Computed values

Compound; System; Theory; Remark; Result
dissociation of cyclic CH(SiI)CHCHCHCH* into (Cp)* + SiI* on Co/Si-terminated CoSi₂(110); -; harmonic transition-state theory on optB88-vdW//rev-vdW-DF2; the same calculation in rev-vdW-DF2 missed its lab check on barriers; "log10 of the forward rate constant in s⁻¹ at 200 °C 7.2; log10 of the forward rate constant in s⁻¹ at 300 °C 8.5; log10 of the forward rate constant in s⁻¹ at 400 °C 9.3; common logarithm of the rate constant of the back reaction in s⁻¹ per site, at 300 °C and unit coverages 5.2"
H₂* → 2 H* on Cp-precovered Mo(321) (2.4 Cp/nm²); surface cell area 1.67 nm²; harmonic transition-state theory on optB88-vdW//rev-vdW-DF2; "the same calculation in rev-vdW-DF2 missed its lab check on clean surfaces' barriers; the layer has a lower arrangement that the search missed"; "log10 of the forward rate constant in s⁻¹ at 200 °C 11.9; log10 of the forward rate constant in s⁻¹ at 300 °C 12.1; log10 of the forward rate constant in s⁻¹ at 400 °C 12.2; common logarithm of the rate constant of the back reaction in s⁻¹ per site, at 300 °C and unit coverages 4.9; log10 of the reactive sticking probability at 300 °C, assuming no blocking by the layer -0.1"